When Pd<sub>8</sub>As<sub>2</sub>S (space group No. 12) is calculated with r2SCAN, the average net Bader charge per Pd atom is 0.00 e, the average net Bader charge per As atom is 0.20 e and the average net Bader charge per S atom is -0.42 e.
When SrNi<sub>3</sub>Ir<sub>2</sub> (space group No. 63) is calculated with r2SCAN, the average net Bader charge per Sr atom is 1.41 e, the average net Bader charge per Ni atom is 0.01 e and the average net Bader charge per Ir atom is -0.71 e.
When Hf<sub>2</sub>RuIr (space group No. 63) is calculated with r2SCAN, the average net Bader charge per Hf atom is 1.68 e, the average net Bader charge per Ru atom is -1.34 e and the average net Bader charge per Ir atom is -2.01 e.
We ran r2SCAN+U on CuMnTaO<sub>6</sub> (space group No. 102) and found that its average net Bader charge per Cu atom is 1.50 e, its average net Bader charge per Mn atom is 2.07 e, its average net Bader charge per Ta atom is 3.05 e and its average net Bader charge per O atom is -1.10 e.
When GaUBr<sub>6</sub> (space group No. 12) is calculated with r2SCAN+rVV10, the average net Bader charge per Ga atom is 0.76 e, the average net Bader charge per U atom is 2.24 e and the average net Bader charge per Br atom is -0.50 e.
We ran r2SCAN on La<sub>2</sub>AgAu<sub>2</sub> (space group No. 127) and found that its average net Bader charge per La atom is 1.55 e, its average net Bader charge per Ag atom is -0.56 e and its average net Bader charge per Au atom is -1.27 e.
When Pt5Cu7 (space group P2) is calculated with r2SCAN, the average net Bader charge per Pt atom is -0.43 e and the average net Bader charge per Cu atom is 0.31 e.
We ran r2SCAN+rVV10 on potassium cadmium trichloride (space group No. 62) and found that its average net Bader charge per K atom is 0.86 e, its average net Bader charge per Cd atom is 1.21 e and its average net Bader charge per Cl atom is -0.69 e.